{"formula": "HgZn4Te5", "sg": "R3m", "case": "+3% uniaxial strain along [1-100]", "xc": "HSE06 hybrid DFT", "mean transverse strain [%]": -0.810}
{"formula": "rhombohedral FeMn₃Hf₂", "sg": "R3̄m", "case": "[0001] axis strained uniaxially by +1%", "xc": "DFT (PBEsol)", "mean transverse strain [%]": -0.335}
{"formula": "rhombohedral Zn₄MgSe₂Te₃", "sg": "R3m", "case": "[11̄00] axis strained uniaxially by +2%", "xc": "HSE06 hybrid DFT", "mean transverse strain [%]": -0.547}
{"formula": "trigonal Ti₅NbC₆", "sg": "P3̄m1", "case": "[0001] axis strained uniaxially by -1.5%", "xc": "r2SCAN meta-GGA", "mean transverse strain [%]": 0.316}
{"formula": "Mg2SeTe", "sg": "R-3m", "case": "-0.5% uniaxial strain along [1-100]", "xc": "r2SCAN meta-GGA", "mean transverse strain [%]": 0.112}
{"formula": "hafnon (hafnium(IV) silicate)", "case": "[110] axis strained uniaxially by -3%", "xc": "r2SCAN meta-GGA", "mean transverse strain [%]": 1.098}
{"formula": "tetragonal InBN₂", "sg": "P4̄m2", "case": "[001] axis strained uniaxially by +3%", "xc": "r2SCAN meta-GGA", "mean transverse strain [%]": -0.897}
{"formula": "tetragonal Al₂PtNb", "sg": "P4/mmm", "case": "[001] axis strained uniaxially by +0.75%", "xc": "r2SCAN meta-GGA", "mean transverse strain [%]": -0.293}
{"formula": "rhombohedral GaAlMg₃Se₆", "sg": "R3m", "case": "[11̄00] axis strained uniaxially by +3%", "xc": "r²SCAN+D3(BJ)", "mean transverse strain [%]": -0.968}
{"formula": "rhombohedral ZnPt₃CaSr", "sg": "R3m", "case": "[11̄00] axis strained uniaxially by -1.5%", "xc": "r2SCAN meta-GGA", "mean transverse strain [%]": 0.431}
{"formula": "tetragonal PbSn₂Si₅", "sg": "P4̄2m", "case": "[001] axis strained uniaxially by -0.75%", "xc": "r2SCAN meta-GGA", "mean transverse strain [%]": 0.227}
{"formula": "rhombohedral IrLa₆O₁₂", "sg": "R3̄", "case": "[0001] axis strained uniaxially by +2.4%", "xc": "HSE06 hybrid DFT", "mean transverse strain [%]": -0.661}
{"formula": "YHf2N3", "sg": "P-3m1", "case": "+2% uniaxial strain along [0001]", "xc": "r2SCAN meta-GGA", "mean transverse strain [%]": -0.461}
{"formula": "1T-hafnium(IV) selenide", "sg": "P3̄m1", "case": "[11̄00] axis strained uniaxially by -1.6%", "xc": "HSE06+D3", "mean transverse strain [%]": 0.269}
{"formula": "hexagonal BaBr2", "sg": "P-62m", "case": "+3% uniaxial strain along [1-100]", "xc": "r2SCAN meta-GGA", "mean transverse strain [%]": -0.966}
{"formula": "trigonal AlGa₃P₂Sb₂", "sg": "P3m1", "case": "[112̄0] axis strained uniaxially by +2%", "xc": "r2SCAN meta-GGA", "mean transverse strain [%]": -0.434}